Task: estimate the CCSD(T)//ωB97X-D3(BJ) result for gaseous ZnO (name: zinc monoxide) (remark: not checked against measurements; the neutral has a lower form).
Answer: ionization energy (adiabatic) 8.80 eV and vertical electron affinity (VEA) 2.37 eV

Task: estimate the DFT-r2SCAN result for rock salt Al0.67Sc0.33N with Hf on 12.5% of the cation sites and compensating vacancies on 4.17% of the cation sites (stress-free, one quasi-random Al24Sc16Hf6N48 cell) (remark: not checked against measurements).
Answer: unit-cell edge length a 4.302 angstrom

Task: estimate the ωB97X-D3(BJ) result for the gas-phase ligand exchange Ta(CH3)3Cl2 + BH3 → TaH(CH3)2Cl2 + BH2CH3.
Answer: reacting Ta-C bond length in reactant 1 2.14 angstrom, Mayer bond order of the reacting Ta-C bond in the first reactant 1.10, Hirshfeld charge q_Ta in reactant 1 0.68 e, separation between the B and H atoms of the second reactant's reacting bond 1.20 angstrom, Mayer bond order (MBO) of the reactive B–H bond in the second reactant 0.98 and Hirshfeld atomic charge q(B) in the second reactant 0.18 e

Task: estimate the DFT-HSE06 result for a N dopant on a F site (N_F) in α-aluminium fluoride (remark: this charge state isn't settled).
Answer: r_min(N–Al), charge state q = -2 1.71 angstrom and magnitude of the N displacement from its lattice site for defect charge -2 0.40 angstrom

Q: What does scalar-relativistic PBE0 give for an isolated pair of neutral Ar and Ag atoms (lowest electronic state found, classical scattering by the repulsive part of the potential, by centre-of-mass energy) (remark: not checked against measurements)?
A: The σm at 100 eV is 4.03 Å², the σm at 300 eV is 2.45 Å², the σm at 1000 eV is 1.32 Å² and the σm at 3000 eV is 0.647 Å².

Task: estimate the transition-state theory on optB88-vdW//r2SCAN+rVV10 result for the reaction [C6H5N]H* + Mo(NtBu)2(NMe2)2 → [C6H5N]Mo(NtBu)2(NMe2)* + HNMe2 (Mo(NtBu)2(NMe2)2 = bis(tert-butylimido)bis(dimethylamido)molybdenum) at a full inhibitor layer of aniline (bound by aniline → C6H6N* + ½ H2; 2.6 per nm²) on clean Mo(110) (lateral cell area 1.54 nm², under 10 Pa of gas) (remark: not checked against measurements; from a constrained structure, not a true saddle; with estimated vibrations).
Answer: log10 of the net rate per site in s⁻¹ at 150 °C, ignoring competing reactions -12.8, log10 of the net rate per site in s⁻¹ at 250 °C, ignoring competing reactions -11.6 and log10 of the net rate per site in s⁻¹ at 350 °C, ignoring competing reactions -10.7

Task: estimate the r2SCAN on r2SCAN+rVV10 geometries result for an Al atom (in AlCl3; bonded to 3 Cl, and to O of the surface; one of 2 alike) of reacted Al2Cl6 (split into 2 × AlCl3 (on O)) on (101) face of alpha-cristobalite SiO₂ carrying 4.9 hydroxyls per square nanometre as single silanols (0.61 nm⁻² coverage) (remark: other products may be lower).
Answer: ground-state q_Bader(Al) 2.41 e, Bader charge of Al with the core hole (hole charge included) 2.64 e, Bader electron gain ΔN of the adsorbate in response to core ionization (overestimates the transferred charge) 0.12 and range of initial-state Al 2p3/2 core-level shifts among like atoms (max − min) 0.07 eV

Q: What does LAK on r2SCAN geometries give for an O atom (bonded to 1 In and 2 Ga; 3.19 Å from the defect) at an O vacancy (charge 0; the missing O was bonded to 2 In and 1 Ga; nearest metals Ga at 1.6 Å, In at 1.7 Å, In at 2.5 Å, In at 3.5 Å and In at 3.5 Å) in a-InGaZnO₄ (cooling rate 270 K/ps) (remark: such values missed their lab check; a learned potential made the glass)?
A: The ¹⁷O QCC (C_Q) is 5.74 MHz.

Task: estimate the r2SCAN-D4//PBE0-D3(BJ) result for the gas-phase reaction Zn(MeCp)2 → Zn(MeCp) + MeCp (remark: not checked against measurements).
Answer: ΔH_diss(298 K) of the bond 226.6 kJ mol⁻¹

Q: What does CCSD(T)//ωB97X-D3(BJ) give for the gas-phase dissociative ionization e⁻ + MoMeF5 → MoF5⁺ + CH3 + 2 e⁻ (remark: not checked against measurements; some of this molecule's thresholds have a large triples correction)?
A: The 0 K thermochemical threshold energy is 11.19 eV.

Task: estimate the r2SCAN on HSE06 geometries result for Cu on Si's site in diamond cubic Si (Fd-3m) (charge +1, spin 1, about C3v symmetry, nucleus: Si with 3 Si at 2.35 to 2.36 Å and 1 Cu at 2.42 Å, 2.42 Å from the atom with the most spin) (remark: the ground state is unsure; rough, as it's sensitive to the k-mesh; the isotropic part lacks core polarization).
Answer: A_iso(²⁹Si) -6.79 MHz and anisotropic ²⁹Si hyperfine constant b (A∥ = a + 2b) -1.77 MHz

Task: estimate the rev-vdW-DF2 result for the band of the rock of NH2 bonded to Si (one mode per cell) at the reacting site after the step N-H* + SiMe2(NMe2)2 → N-SiMe2(NMe2)* + HNMe2 on (0001) surface of β-Si₃N₄ bearing 6.0 NH₂ and 6.0 NH per square nanometer (computational cell 1.5 nm² in area) (remark: not checked against measurements; the product may have lower forms).
Answer: infrared intensity I⊥ (per cell, field perpendicular to the surface plane) 13 km/mol

Q: What does r2SCAN+rVV10 give for a single Mo adatom on monolayer MoS2 under 3% of biaxial tension (remark: this method missed its lab check on metal adatoms)?
A: The adsorption energy relative to the free atom (negative = bound) is -2.693 eV.

Task: estimate the ωB97M-V/SMD//B3LYP-D4 with 12 explicit outer waters result for the reaction [Pt(OH)(H₂O)₃]⁺(aq) ⇌ [Pt(OH)₂(H₂O)₂](aq) + H⁺(aq) (remark: this method missed its lab check; the method's mean absolute error on like measurements is 1.6 log units).
Answer: pK_a at 25 °C 5.3 and standard Gibbs energy of reaction (ΔrG°) at 25 °C 30.2 kJ mol⁻¹

Task: estimate the HSE06 ΔSCF on r2SCAN+rVV10 geometries result for a surface Hf atom (bonded to 6 O; 0.9 Å below the adsorbate-free surface's top heavy atom) beside reacted acetylacetone (enol) (split into C5H7O2 (on Hf) and H (on O)) on pristine monoclinic HfO₂(001) (0.95 nm⁻² coverage) (remark: its lab check passed, but had no case like this; the surface is metastable, as it has a lower form; its calibration, in a metal, may not carry over; other products may be lower; less sure for a transition metal in a compound).
Answer: Hf 4f7/2 core-level binding energy (CLBE, from the surface's pre-adsorption vacuum level, aligned to one measured peak) 22.02 eV

Task: estimate the a collision-limit estimate on ωB97M(2)//PBE0-D3(BJ) result for the gas-phase reaction CF2Cl2 → CFCl2 + F (remark: not checked against measurements).
Answer: log10 of an upper bound on the high-pressure rate constant in s⁻¹ at 200 °C -34.5, log10 of an upper bound on the high-pressure rate constant in s⁻¹ at 300 °C -25.4 and log10 of an upper bound on the high-pressure rate constant in s⁻¹ at 400 °C -18.9